First-principles data

PBEsol + harmonic transition-state theory on rescaled r²SCAN geometries and vibrations run on hexagonal tantalum mononitride [P-6m2, No. 187], Ar_i diffusion, at rest Ar takes a site of N and pushes that atom out, fastest direction [001], 1 bar Ar, dilute limit, no compound formation (remark: not checked against measurements; the small cell strains the interstitial, raising its energy; a lower, broken-up form of the interstitial isn't counted; the small cell strains the saddle, raising its energy; a lower path may have been missed; reaching this path from the most stable site may cost more) finished: log10 P (permeability in atoms/m/s, T = 100 °C) = -237.2, log10 P (permeability in atoms/m/s, T = 400 °C) = -124.8, log10 P (permeability in atoms/m/s, T = 800 °C) = -72.7
r²SCAN+rVV10//rev-vdW-DF2 run on transfer of PF3 from adsorbed Rh(PF3) to the Rh(100) surface, leaving a Rh adatom (remark: this method puts whole depositions too far uphill; a ligand is bound by another atom than usual) finished: energy change of the surface reaction, each species adsorbed on its own = -0.06 eV
PBE0-D3(BJ)/SMD//B3LYP-D4 with 12 explicit outer waters run on the aqueous equilibrium [Fe(H2O)6]²⁺ + C10H12N2O8⁴⁻ ⇌ [Fe(C10H12N2O8)]²⁻ + 6 H2O, ligand, in any protonation state: ethylenediaminetetraacetate (remark: the same calculation in ωB97M-V/SMD missed its lab check; the method's mean absolute error on like measurements is 3.3 log units) finished: common logarithm of the equilibrium binding constant at 25 °C = 33.3
r²SCAN run on Cu-for-Si substitution at the coincidence interface of Ta-terminated TaN(0001) (WC structure type) on Pnma NiSi(010), substitutional at the Si site under greatest compression, 1.42 nm² per solute, 5:19 supercell matching, rotation 7.4°, in-plane strain in TaN of 3.5% and -3% (remark: not checked against measurements; an idealized interface, with no sites tried inside the TaN) finished: segregation energy relative to a substitutional site in bulk NiSi (negative = favorable segregation) = 0.84 eV
r²SCAN run on Mg-substituted Pbca ZrO2 (3.12% of cation sites) carrying both compensating (1.56%) and uncompensated (3.12%) vacancies on the O sublattice, fully relaxed, single Zr31MgO61 SQS (remark: not checked against measurements) finished: smallest pseudocubic lattice constant = 5.044 Å, b_pc (a_pc ≤ b_pc ≤ c_pc) = 5.089 Å, longest cell edge in the pseudocubic setting = 5.255 Å
HSE06 run on α-Al2O3 [R-3c], Cr on Al's site, charge +1, spin 1, about C1 symmetry finished: total aluminum spin population = 0.02 electrons, total chromium spin population = 1.95 electrons, total oxygen spin population = 0.03 electrons
r²SCAN+rVV10 run on OH-terminated α-cristobalite SiO2(101) with 4.9 OH nm⁻² as single silanols, reaction Zn-O-H* + SiCl4 → Zn-O-SiCl3* + HCl (next cycle's ligand exchange; following O-H* + ZnMe2 → O-ZnMe* + CH4 and then O-ZnMe* + H2O → O-Zn(OH)* + CH4; the grafted Zn is bonded to one O and one OH of the surface), 1.63 nm² surface cell (remark: this method missed its lab check on barriers; a higher saddle may lie on the way; other bonds change too) finished: forward barrier relative to an intermediate = 1.24 eV, TS energy relative to isolated reactants = -0.24 eV, reverse barrier, transition-state energy minus that of an intermediate = 1.28 eV
RPBE on r²SCAN geometries run on Hf on Pd's site in amorphous Pd80Si20, mean over sites (remark: the same calculation in r2SCAN missed its lab check; a learned potential made the glass; some hops differ from the host atom's; sites were chosen for an easy hop of the host's atom) finished: vacancy-mechanism activation energy referenced to Pd self-diffusion, ΔE_m − E_b with E_b positive for attraction = 0.12 eV